Calculated properties

| Formula | Symmetry | Case | Functional | Remark | Result |
|---|---|---|---|---|---|
| monoclinic hafnium(IV) oxide | #14 | complex formed by an Al substitutional on Hf and a N substitutional on O, charge +1, spin 1/2, on the O site with 3 Hf at a mean 2.08 Å, about C1 symmetry, nucleus: Hf with 7 O at 2.03 to 2.27 Å, 4.38 Å from the atom with the most spin | PBEsol on HSE06 geometries | this charge is never the stable one | net spin on the atom (in its Voronoi cell) 0.003 electrons |
| 4H-carborundum | - | complex formed by a N substitutional on C and a Si-site vacancy, 4H polytype, charge -2, spin 1/2, on the hexagonal site of C and the quasi-cubic site of Si, about C1 symmetry, nucleus: Si with 4 C at 1.83 to 1.90 Å, 1.83 Å from the atom with the most spin, the higher in isotropic coupling's size of 2 such | PBEsol on HSE06 geometries | - | net spin on the atom (in its Voronoi cell) 0.007 electrons |
| diamond cubic elemental silicon | #227 | interstitial Cr, charge +1, spin 5/2, about Td symmetry, nucleus: Si with 4 Si at 2.36 Å, 6.09 Å from the atom with the most spin, mean of 24 alike | DD-PBE0 on HSE06 geometries | - | net spin on the atom (in its Voronoi cell) 0.005 electrons |
| monoclinic indium gallium zinc oxide (InGaZnO4) | #10 | Au substitutional on Ga, Ga and Zn ordered in rows, charge +1, spin 1/2, about Cs symmetry, nucleus: Zn with 4 O at 1.95 to 2.00 Å, 2.0 Å from the atom with the most spin, mean of 2 alike | r2SCAN on HSE06 geometries | - | net spin on the atom (in its Voronoi cell) 0.016 electrons |
| Si2N2O | Cmc21 | vacancy of O next to a vacancy of Si, charge 0, spin 1, about C1 symmetry, nucleus: Si with 1 O at 1.63 Å and 3 N at 1.69 to 1.74 Å, 1.69 Å from the atom with the most spin, the higher in isotropic coupling's size of 2 such | r2SCAN on HSE06 geometries | the ground state is unsure | net spin on the atom (in its Voronoi cell) 0.004 electrons |
| β-trisilicon tetranitride | #176 | complex formed by a P substitutional on Si and a P substitutional on Si, charge +1, spin 1/2, about C1 symmetry, nucleus: P with 4 N at 1.68 to 2.08 Å, part of the defect and with the most spin | PBEsol on HSE06 geometries | this charge is never the stable one | net spin on the atom (in its Voronoi cell) 0.406 electrons |
| α-quartz silicon(IV) oxide | - | complex formed by a Zr substitutional on Si and an O-site vacancy, charge -1, spin 1/2, about C1 symmetry, nucleus: Zr with 3 O at 1.98 to 2.01 Å, part of the defect and with the most spin | DFT-HSE06 | - | net spin on the atom (in its Voronoi cell) 0.640 electrons; net s spin on the atom (in its PAW sphere) 0.045 electrons; net p spin on the atom (in its PAW sphere) 0.005 electrons; net d spin on the atom (in its PAW sphere) 0.390 electrons; net f spin on the atom (in its PAW sphere) 0.001 electrons |
| zinc-blende SiGe | F-43m | vacancy of Si, an ordered alloy, charge +1, spin 1/2, about C3v symmetry, nucleus: Si with 4 Ge at 2.40 to 2.41 Å, 9.82 Å from the atom with the most spin, mean of 3 alike | DFT-HSE06 | sensitive to the k-mesh | net spin on the atom (in its Voronoi cell) 0.006 electrons; net p spin on the atom (in its PAW sphere) 0.003 electrons |